Compound & Space group & Theory & Mean plasma energy ħω_p [eV] \\
\hline
calcium nickel silicide (CaNi2Si2) & I4/mmm & r2SCAN, from the Fermi surface & 5.46 \\
intermetallic UIr3 & Pm-3m & r2SCAN, from the Fermi surface & 4.48 \\